| Formula | Symmetry | Method | Resistivity times mean free path along worst axis [×10⁻¹⁶ Ω m²] |
|---|---|---|---|
| LaYPd₆ | P4/mmm | r2SCAN | 20.4 |